First-principles data

AMSET without the carriers' screening of phonons (r²SCAN's bands fitted to HSE06's, with spin-orbit coupling) run on AuAsTe (No. 15), temperature: 600, bands: hse06, carriers: holes, doping: 19 finished: hole POP scattering rate at 600 K (undoped crystal) = 8.6 per ps, p-type Seebeck coefficient S (10¹⁹ cm⁻³, 600 K, AMSET) = 418 μV/K